DFT results

- YGa [Cmcm], -1% uniaxial strain along [100]: r2SCAN D(E) averaged from about 0.2 eV below to about 0.2 eV above EF 0.749 states/eV per atom, Fermi velocity averaged over the Fermi surface 3.187 10⁵ m/s, total energy per atom referenced to zero strain 0.690 meV per atom, uniaxial stress σ (positive in tension) -0.938 GPa
- Mo4WAl [C2/m], -1% biaxial strain in the (001) plane: PBEsol computed E_gap 0.0 eV